Calculated properties

Task: estimate the DFT-PBEsol result for Ru-site Mo ($\mathrm{Mo_{Ru}}$) in Ru$_{2}$ZnO$_{6}$ (#136) (1 in 8) (remark: doubtful: the average over energy may be far from the value at the Fermi level itself, and can even change the other way).
Answer: density of states within about 0.4 eV of the Fermi level 0.539 states/eV per atom